DFT results

a-SiO₂ (4.1 OH/nm²), reaction O-H* + HfCp2Cl2 → O-Hf(C5H5)2Cl* + HCl (HfCp2Cl2 = dichlorobis(cyclopentadienyl)hafnium) at a full inhibitor layer of (dimethylamino)trimethylsilane (bound by SiMe3(NMe2) + H* → SiC3H9* + C2H7N; 2.8 per nm²), supercell area of 1.45 nm²
functional: optB88-vdW//r2SCAN+rVV10
remark: not checked against measurements; a higher saddle may lie on the way; one patch of a glass that a learned potential made; the slab has a lower form
saddle-point energy relative to the isolated reactants: 2.36 eV
transition-state energy relative to the adsorbed state: 3.20 eV
ETS(inhibited) − ETS(uninhibited), each at its best site: 2.89 eV

Rh (space group Fm-3m), solute Ni on the (111) surface, unreconstructed, with the B step (close-packed, with a triangular microfacet), on the vicinal (332) surface with terraces 12.3 Å wide, one Ni per 8.0 Å of step, with Ni in place of a top-layer Rh atom at the step's foot
functional: RPBE on rescaled PBEsol geometries
atomic magnetic moment of nickel: 0.1 μ_B

Fe-doped tetragonal (P42/nmc) HfO₂ with Fe on 12.5% of cation sites and compensating vacancies on 3.12% of O sites, zero external stress, random alloy modelled by one Hf₂₈Fe₄O₆₂ SQS
functional: HSE06 on r2SCAN+rVV10 geometries
remark: the same calculation in r2SCAN+rVV10 missed its lab check; the tetragonal cell is distorted, and is tetragonal only on average
energy relative to the polar o-phase (Pca2_1): -11.6 meV per formula unit

Nd-substituted polar orthorhombic HfO₂ with Nd on 18.8% of cation sites and 4.69% of the O sites vacant to compensate it, zero external stress, random alloy modelled by one Hf₂₆Nd₆O₆₁ SQS
functional: r2SCAN+rVV10
remark: not checked against measurements; the polar phase is strongly distorted
bulk modulus (Voigt–Reuss–Hill average): 207 GPa
GH: 92 GPa

a-In–Ga–Zn–O with cation ratio In:Ga:Zn = 2:2:1, O atom (bonded to 1 In, 1 Ga and 1 Zn; 2.04 Å from the defect) at interstitial H (charge +1; as a hydroxyl; nearest metals Zn at 2.4 Å, Zn at 2.4 Å, In at 2.7 Å, In at 3.4 Å and Ga at 3.5 Å)
functional: LAK on r2SCAN geometries
remark: such values missed their lab check; a learned potential made the glass
electric quadrupole coupling constant C_Q of the O-17 nucleus: 4.56 MHz

single As-for-Rh substitution 3.3 Å deep in Si-terminated RhSi(011) (MnP prototype), b < a < c setting
functional: RPBE on rescaled rev-vdW-DF2 geometries
remark: the same calculation in rev-vdW-DF2 missed its lab check on pure metals; a whole plane shifted sideways, so it may depend on the slab's size
substitution energy of As for Rh (As referenced to gas-phase AsH₃ minus 3/2 H₂, Rh to solid Rh): 2.66 eV

a-SiO₂-coated MoS₂ monolayer, mean line of the regular Mo atoms inside the monolayer MoS2 in a stack
functional: r2SCAN ΔSCF on HSE06+D3(BJ) geometries
remark: one small model of the interface
core-level Mo 3d5/2 binding energy (from the valence band maximum of monolayer MoS2, calibrated to one measured line): 228.54 eV

N-decorated O vacancy near the interface of amorphous Al₂O₃ on amorphous InGaZnO₄, depth in a-Al₂O₃ = 0.6 Å, relative to interface 1
functional: DFT-r2SCAN
remark: one site in one model; a metastable level in HSE06; the glass itself may hold the carrier; includes a wider rearrangement of the stack; its depth differs with its charge; the same calculation in HSE06 missed its lab check
+2/+1 trap level above the valence band edge of amorphous InGaZnO₄: 1.01 eV
+1/0 trap level above the valence band edge of amorphous InGaZnO₄: 0.68 eV

Al on the Sc site at the coincidence interface between Al₃Sc(111) and Ti-terminated TiN(111), antisite in place of Sc, 3.6 Å away from the interface plane, areal density one antisite per 0.87 nm², 1:4 cell matching, rotation angle 0°, TiN in-plane strains of -3.4% and -3.4%
functional: DFT-r2SCAN
remark: not checked against measurements; an idealized interface, with no sites tried inside the TiN
ΔE_seg from a substitutional site in bulk Al₃Sc (negative = attractive): 0.11 eV

short-circuited NbN(111)/wz-Al₀.₆₇Sc₀.₃₃N(0001)/NbN(111) heterostructure with each electrode terminated by its N plane, tFE = 8 cation layers, ordered alloy (minority-cation zigzag chains), B1-NbN strained to match the FE, single domain, abrupt electrode/FE interfaces
functional: RPBE on r2SCAN+rVV10 geometries
remark: not checked against measurements; the electrode is strained by up to 5.0%; an electrode reconstructed
electric field across the film thickness (negative when opposing the polarisation): -0.7 MV/cm

Σ5 (310)[001] symmetric tilt grain boundary in CsCl-type RhAl
functional: RPBE
remark: not checked against measurements
γGB: 1.284 J/m2

Cp(ads) + O(ads) → cyclo[CCHCHCHCH](ads) + OH(ads) on the Ru(101̄1) surface
functional: optB88-vdW//rev-vdW-DF2
remark: the same calculation in rev-vdW-DF2 missed its lab check
activation energy Ea (reference: reactants adsorbed separately): 1.45 eV

C(CH₃)CH₂CH₂CHCH ring adsorbed on Al/Sc-terminated Al₃Sc(111)
functional: optB88-vdW//rev-vdW-DF2
remark: the same calculation in rev-vdW-DF2 missed its lab check
formation energy relative to CH₄(g) and H₂(g): 4.87 eV

Be-Si co-doped wurtzite GaN with 8.33% Be and 8.33% Si on the cation sites, zero external stress, random alloy modelled by one Ga₄₀Be₄Si₄N₄₈ SQS
functional: DFT (LDA)
remark: not checked against measurements
kt²: 1.2 %

m-zirconium(IV) oxide, nearest-neighbor Hᵢ–v_{Zr} pair, charge -3, atom: Zr with 7 O at 1.95 to 2.38 Å, 3.0 Å from the defect
functional: PBEsol ΔSCF on r2SCAN geometries
remark: such values missed their lab check, which had only other elements
Zr 3d BE shift vs. pristine crystal: -0.81 eV

gas-phase dissociation AlMe(OH)2 → Al(OH)2 + CH3
functional: PBE0-D3(BJ)//ωB97X-D3(BJ)
remark: not checked against measurements
energy required to break the bond at T = 0 K: 3.45 eV